| Crystal | Space group | System | Theory | Remark | Result |
|---|---|---|---|---|---|
| α-cristobalite SiO2(101) with 4.9 single silanols per nm² | - | C atom (in C12H34N4Zr; bonded to 3 H and C; C-C 1.53 Å; one of 3 alike) of reacted Zr(NEtMe)4 (turned into C12H34N4Zr (with H2 from the slab, on O)), coverage 0.61 per nm² | HSE06 ΔSCF on r²SCAN+rVV10 geometries | its lab check passed, but had no case like this; other products may be lower | C 1s BE (vs. E_vac of the adsorbate-free surface, one-point calibration to experiment) 291.10 eV |
| the reaction Mo(NH3)Cl3* → MoCl3* + NH3* on Mo/N-terminated β-Mo2N(001) | - | - | RPBE//rev-vdW-DF2 | this method puts whole depositions too far uphill; the program warned about an electronic state | ΔrE for separately adsorbed species 0.21 eV |
| Co at the Cu(111)/TaN(0001) coincidence interface with N-terminated WC-type TaN | - | substituting for Cu 2.9 Å from the interface plane, one solute atom per 0.66 nm², matched at 4:3 surface cells, rotated by 30°, TaN strained by -0.6% and -0.6% | r²SCAN | not checked against measurements; an idealized interface, with no sites tried inside the TaN | segregation energy ΔE_seg from a bulk Cu substitutional site (negative if bound) 0.01 eV |
| Cl* on Ru(0001) with 7.9 pre-adsorbed Cl* per nm² | - | 1.02 nm² cell | rev-vdW-DF2 | - | Bader net charge Q_ads -0.40 e; Δφ on adsorption 0.34 eV; maximum harmonic vibrational wavenumber of the adsorbate 244 1/cm |
| oxygen-vacancy–nitrogen complex near the interface of an amorphous HfO2 film on amorphous InGa3Zn2O8 | - | 1.0 Å into the amorphous HfO2 from interface 1 | r²SCAN | one site in one model; includes a wider rearrangement of the stack; a lower structure may be missing; not checked against measurements | binding energy Eb referenced to an isolated N atom, positive for a bound state, with the defect charge unchanged at +2 1.97 eV; Eb(N) at EF = EV of a-InGa3Zn2O8 (vs. free N atom, Eb > 0 means bound) 4.94 eV; N binding energy with EF at midgap of a-InGa3Zn2O8 (free-atom reference, positive = bound) 3.23 eV; binding energy of N relative to a free N atom (positive if bound), Fermi level at the CBM of amorphous InGa3Zn2O8 2.92 eV |
| 2H-MoS2 | - | Ag-for-Mo substitution | DD-RSH-CAM | less sure for a partly filled d or f shell | ε(0/1-) − Ev 0.55 eV; Ec − ε(0/1-) 0.92 eV; ε(1-/2-) − Ev 1.09 eV; Ec − ε(1-/2-) 0.37 eV |
| MgO | Fm-3m | Tc-for-Mg substitution, in its lowest form at each charge | HSE | not checked against measurements | ε(1+/0) − Ev 4.10 eV; rate of change with pressure of ET − EV for the (+1/0) level 0 meV/GPa; pressure coefficient of EC − ε(+1/0) 64 meV/GPa |
| gas-phase reaction TaF5(NCMe) → TaF5 + MeCN | - | NCMe: acetonitrile | PBE0-D3(BJ) | not checked against measurements | BDE_298 86.5 kJ mol⁻¹; ΔS(298 K, 1 bar) for the reaction 145 J/(mol K) |
| Si(100)-(2×1) surface with every surface dimer terminated by one Cl per atom | - | etch step Cl2(g) → Cl (held as an anion, near the surface but with no covalent bond to it) + Cl (on a further Si and a further Si), with the surface's Si-Si parted (the first reaction of Cl2 near the Si-Si back bond of (*Si)SiCl3; once the site has reacted with 2 Cl2; Ge in place of one of the site's Si neighbours), 1.18 nm² cell | r²SCAN+rVV10 | not checked against measurements; includes the strain of a crowded layer | initial-state adsorption energy E_ads (negative values indicate binding) -0.19 eV; reaction energy ΔEr from the isolated reactants to the product 0.42 eV |
| β-Ga2O3 | C2/m | O vacancy paired with an O vacancy, on the O site with 3 Ga neighbours at a mean 1.91 Å and the O site with 4 Ga neighbours at a mean 2.01 Å, net spin 1 μB at charge +3 and 0 μB at charge +2, in a metastable form at charge +2 | HISS | one charge is never the lowest (negative U); the pair isn't bound at some charges; this method missed its lab check | ε(3+/2+) − Ev 2.44 eV; Ec − ε(3+/2+) 2.95 eV |
| amorphous InGaZnO4 | - | Zn atom (bonded to 6 O at 2.03 to 2.38 Å), defect-free, quenched sample 7 | HSE06 on r²SCAN geometries | such values missed their lab check; a learned potential made the glass | electric quadrupole interaction constant C_Q(⁶⁷Zn) 21.6 MHz |
| B3-type ZnO with Ca at 8.33% cation-site occupancy | - | stress-free, one quasi-random Zn44Ca4O48 cell | GGA-PBEsol | not checked against measurements | cell length a 4.594 Å |